[rev-vdW-DF2] reaction Si(CH3)2(N(CH3)2)* → Si(CH3)(N(CH3)2)* + CH3* on Mo(110) (remark: this method missed its lab check): barrier height from the adsorbed reactant to the transition state = 0.57 eV